DFT results

Compound, Space group, Case, lab value, Theory, Electron affinity (EA) [eV]
SiO2, P21, "(100) surface, 4.4 Å film", "SiO2 (amorphous): electron affinity 0.9 eV (300 K, approximate)", HSE06@PBE, 2.3
InAl2NP2, P3m1, "(11-20) surface, 3.7 Å film", -, PBEsol+D3(BJ), 3.7